With PBEsol against the same mixture, we obtain for BeB₂C₂ [No. 59] (compare: mixture) a ΔE vs. competing-phase mixture (PBEsol) of 34 meV per atom.

Calculations on Na₅LiSbP [No. 187] with a fit to the RPA's screening (on r2SCAN's bands) yield an inverse screening length μ of 1.00 Å⁻¹.

Calculations on AgFe₂O₄ [No. 2] with r2SCAN yield a net spin moment of 0.00 Bohr magnetons per atom.

With r2SCAN+rVV10, we obtain for Ba₄NI₃Cl₂ [No. 1] a heat of formation of -2.07 eV/atom.

With PBE, we obtain for Mg₂NiH₆ [No. 225] a heat of formation of -0.08 eV/atom.

With r2SCAN+rVV10, we obtain for RbAlSb2 [P42/mnm] a density of 4.28 g/cm3 and an energy of cohesion of 2.97 eV/atom.

Calculations on PSBr₃ [No. 62] with r2SCAN+D4 yield a heat of formation of -0.36 eV/atom.

Calculations on CsNa₂FeF₆ [No. 148] with r2SCAN+U yield a density of 3.53 g/cm3 and a decomposition energy (negative if stable) of 56 meV per atom.

With r2SCAN, we obtain for LiNi2N [P4/mbm] (remark: the magnetic order is undecided) a largest atom-resolved magnetic moment of 0.46 Bohr magnetons, a saturation magnetisation μ_0M_s of 0.00 T, a magnitude of the spin polarisation of the Fermi-level density of states of 0.0 % and an energy change from FM to the most stable non-FM ordering of -1 meV per magnetic atom.

Calculations on PdAg2Bi3 [P63/mcm] with r2SCAN yield an average volume per atom of 24.8 Å³/atom.

With HSEsol, we obtain for B1 lanthanum monophosphide a net spin moment of 0.00 Bohr magnetons per atom.

With optB86b-vdW, we obtain for IrSeI [P213] an average volume per atom of 21.8 Å³/atom.

Calculations on ZrTi₂B₂C [No. 65] (compare: mixture) with BEEF-vdW yield an energy of formation ΔEf at the BEEF-vdW level of -0.829 eV/atom, a BEEF-vdW ensemble spread in E_form of 0.102 eV/atom, a spread in the energy relative to the mixture of competing phases of 13 meV per atom and a share of ensemble functionals that energetically favor it over the mixture of competing phases of 0.0 %.

With r2SCAN, we obtain for HfRuSi [No. 189] a B0 of 214 GPa.

With r2SCAN, we obtain for Fe₃AlO₆ [No. 33] a calculated band-gap energy of 1.22 eV.

With r2SCAN+rVV10, we obtain for Cs₅V₂Cl₉ [No. 22] a largest atom-resolved magnetic moment of 2.35 Bohr magnetons, a saturation magnetisation μ_0M_s of 0.00 T and an energy change from FM to the most stable non-FM ordering of -194 meV per magnetic atom.